* SiSn [Pm], Bi substituting for Sn (site 3 of 6), 1 in 12: DFT-LDA (remark: doubtful: it includes the strain energy of another functional's geometry) substitution energy 0.64 eV
* CdInSbTe [R3m], As substituting for Sb, 1 in 7: MACE-MPA-0 (machine-learned potential) substitution energy -0.18 eV
* Ti2AlC MAX phase, substitutional ruthenium impurity at the titanium site, 1 of 16 replaced: HSE06 hybrid DFT substitution energy 1.36 eV
* B1 zirconium mononitride, substitutional oxygen impurity at the nitrogen site, 1 of 27 replaced: r2SCAN meta-GGA substitution energy -1.45 eV
* PdRhSe3 [R-3, No. 148], substitutional niobium impurity at the rhodium site, 1 of 6 replaced: PET-OMAD-S (machine-learned potential) substitution energy -0.32 eV
* Sr2Ir3PtGa4 [P-4m2, No. 115], substitutional silicon impurity at the gallium site (site 1 of 3), 1 of 16 replaced: HSE06 hybrid DFT substitution energy -0.47 eV
* Ba3Ir4Ge4 [I-42m, No. 121], substitutional ruthenium impurity at the iridium site, 1 of 12 replaced: r²SCAN+rVV10 (remark: doubtful: it includes the strain energy of another functional's geometry) substitution energy 0.53 eV
* Mg3Pd2Ag3 [P-62m], Mn substituting for Mg, 1 in 9: DFT (PBEsol) substitution energy 1.30 eV
* MgScZnIn [F-43m], Au substituting for Mg, 1 in 8: MS0 (remark: doubtful: it includes the strain energy of another functional's geometry) substitution energy -0.20 eV
* sodium thiocarbonate [C2/c, No. 15], substitutional magnesium impurity at the sodium site, 1 of 12 replaced: HSE06 hybrid DFT (remark: doubtful: it includes the strain energy of another functional's geometry) substitution energy 0.66 eV
* Hf2Pt3Ni3 [P63/mmc, No. 194], substitutional yttrium impurity at the hafnium site (site 2 of 2), 1 of 12 replaced: AM05 (remark: doubtful: it includes the strain energy of another functional's geometry) substitution energy 0.59 eV
* GaAlBAs3 [Pm], Si substituting for As (site 6 of 6), 1 in 24: WC (remark: doubtful: it includes the strain energy of another functional's geometry) substitution energy 0.77 eV
* germanium monotelluride, substitutional bromine impurity at the tellurium site (2-fold site) in a sheet, 1 of 16 replaced: rev-vdW-DF2 (remark: doubtful: it includes the strain energy of another functional's geometry) substitution energy -0.45 eV
* Co3Ga [Fm-3m], Pd substituting for Co (next to 8 Co), 1 in 24: r2SCAN meta-GGA substitution energy 0.28 eV
* Zn4SSeTe2 [R3m], Al substituting for Zn (next to 3 S and 1 Te), 1 in 16: r²SCAN+D3(BJ) (remark: doubtful) substitution energy 1.04 eV
* Zr3IrRhAuZn3 [P3, No. 143], substitutional aluminum impurity at the zinc site, 1 of 9 replaced: DFT (PBEsol) substitution energy -0.58 eV
* In2AlP3 [Pm, No. 6], substitutional silicon impurity at the aluminum site (site 2 of 2), 1 of 4 replaced: r²SCAN+D3(BJ)-ATM substitution energy 2.10 eV
* SnGe4 [C2/m, No. 12], substitutional aluminum impurity at the tin site, 1 of 6 replaced: PET-OMAD-S (machine-learned potential) substitution energy -0.09 eV
* Ba2ZnAl7 [P-4m2], Y substituting for Ba, 1 in 8: DFT-LDA (remark: doubtful: it includes the strain energy of another functional's geometry) substitution energy 0.05 eV
* kesterite Cu2ZnSnSe4 [I-4], Ir substituting for Cu (site 1 of 2), 1 in 10: HSE06 hybrid DFT (remark: doubtful: it includes the strain energy of another functional's geometry) substitution energy 3.00 eV
* Y3Sc2Al2N7 [C2/m, No. 12], substitutional arsenic impurity at the nitrogen site (next to 3 Al and 3 Y), 1 of 21 replaced: r2SCAN meta-GGA (remark: doubtful: it includes the strain energy of another functional's geometry) substitution energy 3.00 eV
* B20 PdAl, substitutional nickel impurity at the aluminum site, 1 of 16 replaced: PET-OMat-S (machine-learned potential) substitution energy 1.88 eV
* NbSi3C4 [Pm], Ge substituting for C (site 1 of 8), 1 in 16: mBEEF (remark: doubtful: it includes the strain energy of another functional's geometry) substitution energy 3.53 eV
* B2 CoFe, substitutional aluminum impurity at the cobalt site, 1 of 16 replaced: MACE-MPA-0 (machine-learned potential) substitution energy 0.17 eV